Computed values

At the rev-vdW-DF2 level, L12 Ag3In shows a ⟨v_F⟩ of 12.34 10⁵ m/s.
According to DFT-LDA, AuCu3-type YIn3 (Pm-3m, cubic) (remark: doubtful) has a ⟨v_F⟩ of 6.399 10⁵ m/s.
According to rev-vdW-DF2, alpha-tantalum hemicarbide (at 3 GPa) (remark: doubtful) has a ⟨v_F⟩ of 4.247 10⁵ m/s.
According to GGA-PBEsol, the La-Pb compound LaPb3 (Pm-3m, cubic) (at 8 GPa) (remark: doubtful) has a ⟨v_F⟩ of 5.740 10⁵ m/s.
At the r²SCAN level, NiAs-type zirconium monotelluride (remark: doubtful) shows a ⟨v_F⟩ of 3.259 10⁵ m/s, a direction-averaged ω_p of 2.733 eV and a Drude plasma energy ħω_p along the c axis of 2.795 eV.
At the GGA-PBEsol level, the Rh-Ga compound RhGa3 (Pm-3m, cubic) (on the lattice of RhAl3) (remark: doubtful) shows a ⟨v_F⟩ of 4.626 10⁵ m/s.
At the optB86b-vdW level, β-cobalt aluminide (+2% uniaxial strain along [001]) (remark: doubtful) shows a ⟨v_F⟩ of 2.875 10⁵ m/s.
At the r²SCAN level, the Lu-In compound LuIn3 (Pm-3m, cubic) (remark: doubtful) shows a ⟨v_F⟩ of 7.538 10⁵ m/s.
At the r²SCAN level, tantalum niobium phosphide (TaNbP2) (P4/mmm, tetragonal) (remark: doubtful) shows a ⟨v_F⟩ of 6.844 10⁵ m/s.
According to r²SCAN, the La-In compound LaIn3 (Pm-3m, cubic) (remark: doubtful) has a ⟨v_F⟩ of 7.143 10⁵ m/s.
According to GGA-PBEsol, the Zr-Ta-Al compound ZrTaAl2 (P4/mmm, tetragonal) (remark: doubtful) has a ⟨v_F⟩ of 4.927 10⁵ m/s.
At the DFT-LDA level, α-nickel(II) sulfide (-2.4% uniaxial strain along [1-100], other dimensions held) (remark: doubtful) shows a ⟨v_F⟩ of 3.558 10⁵ m/s.